Computed values

crystal & space group & case & functional & remark & result & observed \\
\hline
RbBiF₄ & Ama2 & - & DFT (r2SCAN) & - & crystal density 5.20 g/cm³; energy above the convex hull of competing phases 39 meV per atom; energy of cohesion 3.83 eV per atom & RbBiF4 (Fm-3m): density = 6.3 g/cm³ \\
(011)-oriented Co₅B₁₆ surface & Pmma & spin polarisation off & DFT (r2SCAN) & - & E_surf 2.46 J/m^2 & - \\
K3InP2 & Ibam & - & r²SCAN+rVV10 & - & compression modulus 21 GPa & - \\
BaLa2CoS5 & I4/mcm & - & hybrid DFT (HSE06) & - & calculated energy band gap 2.45 eV & - \\
BeSiB2P4 & I-4 & (100) surface & DFT (r2SCAN) & - & E_surf 1.57 J/m^2 & - \\
Ca₇Si₁₆O₃₉ & R3 & - & DFT (PBEsol) & without LO-TO splitting & ω_max(Γ) 1219 cm^-1 & - \\
Ni₄ZnAl₂Ge & I4/mmm & - & DFT (r2SCAN) & - & crystal density 7.53 g/cm³; energy above the convex hull of competing phases 38 meV per atom; energy of cohesion 4.32 eV per atom; DOS(E_F) 0.42 per eV per atom & - \\
RbTlGa2Te3 & C2/m & - & r²SCAN+rVV10 & - & shear modulus μ 14 GPa; tensile modulus 35 GPa & - \\